DFT results

Crystal, Case, Functional, H-C distance (forming bond) [Å], H-C Mayer bond order (forming bond)
transition state of the gas-phase protolysis NbCp(CO)4 + HCOOH → Nb(HCOO)(CO)4 + CpH, singlet path, ωB97X-D3(BJ), 1.36, 0.49